formula	space group	theory	volume [Å³/atom]
C2Ge7Si3	No. 156	GGA-PBEsol	18
Y3ScC2	R-3m	HSE12s	22